m-hafnium oxide, substitutional Pd on the Hf site (PdHf), charge -3, spin 1/2, about C1 symmetry, nucleus: Hf with 7 O at 1.95 to 2.29 Å, 3.67 Å from the atom with the most spin / r²SCAN on HSE06 geometries / spin density integrated over the atom's Voronoi cell: 0.009 electrons